formula	space group	theory	result
NaBi5Ta4O18	Cm, no. 8	DFT-r2SCAN	self-trapped hole level depth 1.49 eV; self-trapping energy for holes 0.472 eV
Li2NiO3	C2/m, no. 12	DFT-r2SCAN	self-trapped hole level depth 0.44 eV; self-trapping energy for holes 0.006 eV
magnesium metagermanate ilmenite	-	DFT-r2SCAN	self-trapped hole level depth 2.16 eV; self-trapping energy for holes 0.81 eV
RbKCO3	C2/c, no. 15	DFT-r2SCAN	self-trapped hole level depth 1.86 eV; self-trapping energy for holes 0.85 eV
LiCuAl2O4	I-4, no. 82	DFT-r2SCAN	self-trapped hole level depth 1.42 eV; self-trapping energy for holes 0.66 eV
In3AlO6	R-3, no. 148	DFT-r2SCAN	self-trapped hole level depth 1.07 eV; self-trapping energy for holes 0.364 eV
Bi2Te2O7	C2/m	DFT-r2SCAN	self-trapped hole level depth 1.52 eV; self-trapping energy for holes 0.425 eV
Y2HfO5	Cmcm, no. 63	DFT-r2SCAN	self-trapped hole level depth 2.02 eV; self-trapping energy for holes 0.701 eV
ZnC2O4·2H2O	C2/c	r²SCAN+rVV10	self-trapped hole level depth 3.12 eV; self-trapping energy for holes 0.86 eV
orthorhombic calcium titanate	-	DFT-r2SCAN	self-trapped hole level depth 1.44 eV; self-trapping energy for holes 0.49 eV; STH level depth on oxygen 1.44 eV
HfSi2O6	C2/c, no. 15	DFT-r2SCAN	self-trapped hole level depth 2.38 eV; self-trapping energy for holes 0.83 eV
Na2SnTeO6	P21/c, no. 14	DFT-r2SCAN	self-trapped hole level depth 1.53 eV; self-trapping energy for holes 0.52 eV
TlBS2	R-3m	DFT-r2SCAN	self-trapped hole level depth 0.59 eV; self-trapping energy for holes 0.18 eV
CsZr2(AsO4)3	R-3c	DFT-r2SCAN	self-trapped hole level depth 2.47 eV; self-trapping energy for holes 0.915 eV
Mg2WO5	Cmcm, no. 63	DFT-r2SCAN	self-trapped hole level depth 2.55 eV; self-trapping energy for holes 0.833 eV
HfO2 (hafnium oxide)	Pbcn, no. 60	DFT-r2SCAN	self-trapped hole level depth 1.93 eV; self-trapping energy for holes 0.71 eV; STH level depth on oxygen 1.93 eV
Cs2HfO3	Cmcm, no. 63	DFT-r2SCAN	self-trapped hole level depth 2.15 eV; self-trapping energy for holes 0.75 eV
Ag2Nb4O11	Cc	DFT-r2SCAN	self-trapped hole level depth 1.44 eV; self-trapping energy for holes 0.69 eV; STH level depth on oxygen 0.00 eV
La3Sc5O12	Ia-3d, no. 230	DFT-r2SCAN	self-trapped hole level depth 1.46 eV; self-trapping energy for holes 0.372 eV
Ba2CuO2Br	R-3m, no. 166	r²SCAN+rVV10	self-trapped hole level depth 1.03 eV; self-trapping energy for holes 0.45 eV
LaYO2(O2)	Cm, no. 8	DFT-r2SCAN	self-trapped hole level depth 2.11 eV; self-trapping energy for holes 0.944 eV
Ba2SiTe4	P21/m	DFT-r2SCAN	self-trapped hole level depth 0.96 eV; self-trapping energy for holes 0.167 eV
ScIBr2	C2/m, no. 12	r²SCAN+rVV10	self-trapped hole level depth 1.45 eV; self-trapping energy for holes 0.38 eV
CaMgF4	C2/c, no. 15	DFT-r2SCAN	self-trapped hole level depth 4.83 eV; self-trapping energy for holes 1.867 eV